DFT results

AgPt₅S₈ in F4̄3m, (311) slab; r2SCAN; surface energy per unit area 0.7 J m-2
La₃MgAl₂ in P3̄m1; r2SCAN; ρ 4.75 g/cc; energy relative to competing phases 43 meV per atom; cohesive energy 3.76 eV per atom; electronic DOS g(EF) 0.59 per eV per atom
Ba₈Zr₇WO₂₄ in Pm3̄m; r2SCAN0; cell volume per atom 14 Å3/atom
Sr₂BeO₃ in Cmce; HSE06; calculated minimum direct band gap 5.64 eV